Computed values

r2SCAN+rVV10 with HSE06 band edges run on S3 Se1 Si2 [Cm], substitutional P on the Si site (PSi), at the chemical potential limit most favorable to the defect finished: formation energy with the Fermi level at midgap = 1.32 eV
r2SCAN with HSE06 band edges run on CZTS [I-4], Zn-on-Sn antisite defect (ZnSn), at the chemical potential limit most favorable to the defect finished: defect formation energy ΔH_D,q (q = 0, E_F = E_V) = 2.23 eV, defect formation energy ΔH_D,q (q = -1, E_F = E_V) = 2.29 eV, defect formation energy ΔH_D,q (q = -2, E_F = E_V) = 2.72 eV
HSE run on 3C-silicon carbide, C-on-Si antisite defect next to substitutional O on the C site (CSi–OC) finished: pair binding energy (energy cost of separating the pair) for p-type limit, E_F = E_v = 1.49 eV, pair binding energy (energy cost of separating the pair) for E_F = E_v + E_g/2 = 1.49 eV, pair binding energy (energy cost of separating the pair) for n-type limit, E_F = E_c = 2.04 eV, pair binding energy (energy cost of separating the pair) for neutral pair from neutral constituents = 2.05 eV
r²SCAN run on Al3 Ir1 [P6_3/mmc], neutral vacant Al site (VAl), Wyckoff 4f, x = 1/3, y = 2/3, z = 0.58, aluminum-rich growth finished: defect formation energy without geometry optimisation = 0.96 eV, change in total magnetic moment = 0.0 Bohr magnetons